First-principles data

| formula | symmetry | system | theory | result |
|---|---|---|---|---|
| In4AlP4As | Imm2 | (010) biaxial strain, ε = +3% | DFT-r2SCAN | lowest zone-centre optic mode frequency (negative when imaginary) 52.86 cm⁻¹ |
| eta-AuSn4 | Ccce | - | optB88-vdW | lowest zone-centre optic mode frequency (negative when imaginary) 31.97 cm⁻¹ |
| Pb3HgSeTe3 | Amm2 | - | DFT (LDA) | lowest zone-centre optic mode frequency (negative when imaginary) 25.50 cm⁻¹ |
| Rb2O | P42/mnm | - | PET-MAD-S 1.6 (machine-learned potential) | lowest zone-centre optic mode frequency (negative when imaginary) -38.78 cm⁻¹ |
| Pb3Ga3Ge2SbO14 | P321 | - | DFT-PBEsol | lowest zone-centre optic mode frequency (negative when imaginary) 29.65 cm⁻¹; average high-frequency dielectric constant 4.536; directionally averaged long-wavelength refractive index 2.130; double refraction (ne − no) -0.013 |
| La6As2SbBi3 | C2/m | 1.5 GPa | PET-MAD-S 1.6 (machine-learned potential) | lowest zone-centre optic mode frequency (negative when imaginary) 45.65 cm⁻¹ |
| Be2SnSiAs4 | I-4 | +1.6% biaxial strain in the (110) plane | HISS | lowest zone-centre optic mode frequency (negative when imaginary) 108.9 cm⁻¹ |
| Y2BiSbSe6 | Pm | - | DFT-r2SCAN | lowest zone-centre optic mode frequency (negative when imaginary) 47.51 cm⁻¹ |